Simulation summary

Crystal	Space group	Case	Theory	Remark	ω$_{max}$(Γ) [cm⁻¹]
Li$_{6}$YLuAs$_{4}$	C2/m	(100) in-plane biaxial strain of +1%	r²SCAN	without LO-TO splitting	457